Simulation summary

When tricarbonyl(trimethylenemethane)ruthenium adsorbed on a full inhibitor layer of aniline (bound by aniline → aniline*; 3.3 per nm²) on a-HfO2 surface covered with fluorine at 6.7 atoms/nm² (lateral cell area 1.19 nm², under 10 Pa of gas) is calculated with transition-state theory on HSE06-D3(BJ)//r²SCAN+rVV10 (remark: not checked against measurements; one patch of a glass that a learned potential made; the slab has a lower form; with estimated vibrations), the log10 of the equilibrium fractional coverage by the intact molecule, ignoring reactions (250 °C) is -8.5.

When the reaction TiI4 → TiI3* + I* at a full inhibitor layer of aniline (bound by aniline → C6H6N* + ½ H2; 5.4 per nm²), less one molecule per cell, on clean (111) surface of copper (lateral cell area 1.48 nm², under 10 Pa of gas) is calculated with transition-state theory on optB88-vdW//r²SCAN+rVV10 (remark: not checked against measurements; with estimated vibrations), the Arrhenius activation energy of the reaction from the adsorbed state (400 °C) is 0.89 eV, the log10 of the rate constant of the reaction from the adsorbed state in s⁻¹ (400 °C) is 6.4, the log10 of the reverse rate constant in s⁻¹ (400 °C) is 7.1 and the log10 of the forward rate per site in s⁻¹, ignoring the reverse reaction (400 °C) is -3.2.

When bis(ethylcyclopentadienyl)ruthenium adsorbed on a full inhibitor layer of phenylphosphonic acid (bound by PhPO3H2 + OH* → PC6H6O3* + H2O; 3.4 per nm²) on amorphous SiO2 with 4.1 OH per nm² (1.45 nm² cell) is calculated with transition-state theory on HSE06-D3(BJ)//r²SCAN+rVV10 (remark: not checked against measurements; one patch of a glass that a learned potential made; the slab has a lower form; with estimated vibrations), the Arrhenius activation energy of molecular desorption (250 °C) is 0.64 eV, the log10 of the rate constant of molecular desorption in s⁻¹ (150 °C) is 10.6, the log10 of the rate constant of molecular desorption in s⁻¹ (250 °C) is 12.1 and the log10 of the rate constant of molecular desorption in s⁻¹ (350 °C) is 13.0.

When the reaction Ru(cymene)(chd) → Ru(cymene)* + chd* (Ru(cymene)(chd) = (1,3-cyclohexadiene)(p-cymene)ruthenium) at a full inhibitor layer of bis(dimethylamino)dimethylsilane (bound by SiMe2(NMe2)2 → SiC4H12N* + C2H6N*; 1.1 per nm²) on TiN (100), bare (1.78 nm² of surface per supercell) is calculated with r²SCAN+rVV10 (remark: an unconfirmed saddle; other bonds change too), the Bader charge of the reacting Ti atom at the transition state is 1.79 e and the Bader charge of the reacting Ru atom at the transition state is 0.32 e.